When LiCuHgI4 [P222, orthorhombic] is calculated with MACE-MPA-0 (machine-learned potential), the energy of formation is -0.7 eV per atom.
When bismuth disulfide [P6_3/mmc, hexagonal] is calculated with r2SCAN+D4, the energy of formation is 0.0 eV per atom.
As measured, HfSi (Pnma) has a formation enthalpy of -34 kcal/mol (298 K, listed as formation energy). We ran GGA-PBE on hafnium monosilicide [Cmmm, orthorhombic] (input structure: Amm2 (No. 38)) and found that its energy of formation is -0.5 eV per atom.
We ran GGA-PBE on NdFe6SnGe5 [Cmcm, orthorhombic] and found that its energy of formation is -0.2 eV per atom.
When NiRhAl2 [P4/mmm, tetragonal] is calculated with DFT-LDA, the energy of formation is -0.9 eV per atom.
When ordered In0.8Al0.2As [Cm, monoclinic] is calculated with GGA-PBE (remark: doubtful: it includes the strain energy of another functional's geometry), the energy of formation is -0.3 eV per atom.
We ran PET-OMAD-S (machine-learned potential) on ordered Sc0.5Al0.5N [P3m1, trigonal] and found that its energy of formation is -1.5 eV per atom.
We ran GGA-PBE on ordered Sn0.5Si0.5O2 [P2_1, monoclinic] and found that its energy of formation is -2.1 eV per atom.
When YHf2Nb [Pmm2, orthorhombic] is calculated with GGA-PBE, the energy of formation is 0.2 eV per atom.
We ran GGA-PBEsol on Sr2WReO6 [Fm-3m] and found that its energy of formation is -2.3 eV per atom.
We ran revPBE on InNi2Sb [P-6m2, hexagonal] (remark: doubtful: it includes the strain energy of another functional's geometry) and found that its energy of formation is -0.2 eV per atom.
We ran r2SCAN+rVV10 on Rb2BiPb3 [R-3m] (remark: doubtful: it includes the strain energy of another functional's geometry) and found that its energy of formation is -0.3 eV per atom.
When Ga4NPAs2 [Cm, monoclinic] is calculated with PET-OMat-S (machine-learned potential), the energy of formation is -0.3 eV per atom.
When MoSSe [P3m1, trigonal] is calculated with r²SCAN (remark: doubtful: it includes the strain energy of another functional's geometry), the energy of formation is -0.8 eV per atom.
When BaCd4La [F-43m, cubic] is calculated with GGA-PBEsol, the energy of formation is -0.3 eV per atom.
We ran r²SCAN on V3NbC3Si [Immm, orthorhombic] and found that its energy of formation is -0.1 eV per atom.